Benchmark for NiPdF6 (R-3)

Net moment: calculated: BEEF-vdW 0.25 μB/atom; PBE 0.25 μB/atom; LDA+U+SOC 0.249 μB/atom; HSE12 0.25 μB/atom; r2SCAN 0.25 μB/atom; r2SCAN+U 0.25 μB/atom; LDA+U 0.248 μB/atom; HSE06 0.25 μB/atom; TASK 0.25 μB/atom; PBE0 0.25 μB/atom; HISS 0.25 μB/atom; mBEEF 0.25 μB/atom; PBEsol 0.25 μB/atom; revTPSS 0.25 μB/atom | measured: 0.177 μB (saturation moment per atom, LiSbF6 type, 4.2 K, magnetization vs 1/H)
Lattice constant a: calculated: r2SCAN 4.887 Å; HSE06 5.019 Å | measured: 4.93 Å (LiSbF6 type)